Simulation summary

r2SCAN+rVV10//rev-vdW-DF2 predicts that the reaction NiCl2* + Si* → NiCl* + SiCl* on Ni/Si-terminated NiSi(111) precovered with 2.6 Si per nm² (cell cross-section 1.16 nm^2) (remark: the same calculation in rev-vdW-DF2 missed its lab check on clean surfaces' barriers; it may split as it lands) has an ETS − EIS, with the reactants adsorbed separately as the initial state of 0.45 eV.
RPBE//rev-vdW-DF2 predicts that the *Al(N(CH3)2)3 + *RuCl4 → *Al(N(CH3)2)3Cl + *RuCl3 step over the Al–Ru-terminated RuAl (110) facet (remark: further bonds break past the saddle) has an ETS − EIS, with the reactants adsorbed separately as the initial state of 0.97 eV.
rev-vdW-DF2 predicts that the Hf(NH)Br3 + H → Hf(NH)Br2 + HBr reaction with all species adsorbed on Hf/N-terminated HfN(100) (remark: this method missed its lab check; close to its periodic image, so may depend on the cell's size; freeing the products takes more than this barrier; the path's real top is probably higher; probably too high; only an estimate, as no saddle converged; a reactant or product has no intact minimum) has an ETS − EIS, with the reactants adsorbed separately as the initial state of 2.88 eV.
RPBE//rev-vdW-DF2 gives adsorbed TaI5 reacting with adsorbed Al to give adsorbed TaI4 plus adsorbed AlI on the Al-terminated (110) surface of Al3Ta precovered with 17.2 Al per nm² (cell cross-section 1.4 nm^2) (remark: the surface itself rearranges; close to its periodic image, so may depend on the cell's size; the barrier may be too low, as DFT didn't follow the whole path; a lower minimum lies just before the saddle; DFT didn't follow the whole path) an ETS − EIS, with the reactants adsorbed separately as the initial state of 0.34 eV.
RPBE//rev-vdW-DF2 predicts that the reaction Cu(hfac)(cod)* + H* → Cu(cod)* + Hhfac* on Al-terminated θ-CuAl2(001) precovered with 13.7 H per nm² (1.83 nm² cell, Hhfac: hexafluoroacetylacetone (enol), cod: 1,5-cyclooctadiene, hfac: hexafluoroacetylacetonate) (remark: the surface itself rearranges; the layer rearranges into a higher form than its reference, and a lower one may exist; an adsorbed state may be short-lived; it may split as it lands; may include a further rebuilding of the surface; only an estimate, as no saddle converged) has an ETS − EIS, with the reactants adsorbed separately as the initial state of 1.91 eV.
optB88-vdW//rev-vdW-DF2 predicts that the reaction ZrCp2Cl2* + H* → ZrCpCl2* + CpH* on Si-terminated ZrSi2(021) (axes c < a < b) (remark: the same calculation in rev-vdW-DF2 missed its lab check; the barrier may be far too high, as the path may not begin at the reactant's lowest pose; DFT didn't follow the whole path) has an ETS − EIS, with the reactants adsorbed separately as the initial state of 1.54 eV.
optB88-vdW//rev-vdW-DF2 gives Si2H6* + Cl* → SiH3SiH2* + HCl* at the Si-terminated (10-12) facet of NbSi2 with 9.1 Cl per nm² already preadsorbed (cell cross-section 1.53 nm^2) (remark: the same calculation in rev-vdW-DF2 missed its lab check on clean surfaces' barriers; the surface itself rearranges; the layer rearranges into a lower form than its reference; an adsorbed state may be short-lived; it may split as it lands; the layer rearranges into a higher form than its reference, and a lower one may exist; the layer has a lower arrangement that the search missed; the barrier may be too high, as the path starts above the reactants' lowest state; the search may have missed a lower arrangement of the layer; may include a further rebuilding of the surface) an ETS − EIS, with the reactants adsorbed separately as the initial state of 2.46 eV.
rev-vdW-DF2 gives the reaction ZrCp2Cl2* + Al(C2H5)3* → Al(C2H5)3Cl* + ZrCp2Cl* on Al-terminated D023-ZrAl3(110) (remark: this method missed its lab check) an ETS − EIS, with the reactants adsorbed separately as the initial state of 0.64 eV.